Computed values

Compound; Space group; Theory; Result; measured
Cs6TiS4; P6_3mc; r²SCAN+rVV10 shifted to the HSE06 gap; "RI (long-wavelength limit) 2.61; high-frequency dielectric constant 6.83; 589 nm refractive index 1.85; zero-frequency electronic birefringence Δn(0) 0.349; optical anisotropy Δn (589 nm) 0.462; photon energy at which the direct absorption coefficient reaches 1 μm⁻¹ 0.74 eV"; -
Ho2CF2; P-3m1; r²SCAN shifted to the HSE06 gap; "RI (long-wavelength limit) 2.47; high-frequency dielectric constant 6.09; 589 nm refractive index 3.09; zero-frequency electronic birefringence Δn(0) 0.247; optical anisotropy Δn (589 nm) 0.850; photon energy at which the direct absorption coefficient reaches 1 μm⁻¹ 2.13 eV"; -
C20H22Cl2N2O6PdS2; P-1; r²SCAN+rVV10 shifted to the HSE06 gap; "RI (long-wavelength limit) 1.85; high-frequency dielectric constant 3.42; 589 nm refractive index 1.92; zero-frequency electronic birefringence Δn(0) 0.305; optical anisotropy Δn (589 nm) 0.366; photon energy at which the direct absorption coefficient reaches 1 μm⁻¹ 2.92 eV"; -
bismuth(III) sulfide; C2/m; r²SCAN+rVV10 shifted to the HSE06 gap; "RI (long-wavelength limit) 3.31; high-frequency dielectric constant 10.9; 589 nm refractive index 4.04; zero-frequency electronic birefringence Δn(0) 0.273; optical anisotropy Δn (589 nm) 0.405; photon energy at which the direct absorption coefficient reaches 1 μm⁻¹ 1.90 eV"; Bi2S3 (orthorhombic, Pnma): electronic permittivity 10.9
C22H20B2F8N4; P-1; r²SCAN+rVV10 shifted to the HSE06 gap; "RI (long-wavelength limit) 1.76; high-frequency dielectric constant 3.10; 589 nm refractive index 1.83; zero-frequency electronic birefringence Δn(0) 0.506; optical anisotropy Δn (589 nm) 0.628; Abbe no. 13"; -
cesium tetraiodogallate; I-4; r²SCAN+rVV10 shifted to the HSE06 gap; "RI (long-wavelength limit) 1.99; high-frequency dielectric constant 3.94; 589 nm refractive index 2.06; zero-frequency electronic birefringence Δn(0) 0.022; optical anisotropy Δn (589 nm) 0.024; Abbe no. 18"; -
(HBr)2(Se2Br2); P1; r²SCAN+rVV10 shifted to the HSE06 gap; "RI (long-wavelength limit) 2.23; high-frequency dielectric constant 4.98; 589 nm refractive index 2.77; zero-frequency electronic birefringence Δn(0) 0.458; optical anisotropy Δn (589 nm) 1.254; photon energy at which the direct absorption coefficient reaches 1 μm⁻¹ 2.21 eV"; -
elpasolite Cs2NaBiF6; Fm-3m; r²SCAN shifted to the HSE06 gap; "RI (long-wavelength limit) 1.59; high-frequency dielectric constant 2.54; 589 nm refractive index 1.61; Abbe no. 49; photon energy at which the direct absorption coefficient reaches 1 μm⁻¹ 6.68 eV; calculated blueshift of the absorption onset from the bandgap 0.22 eV"; -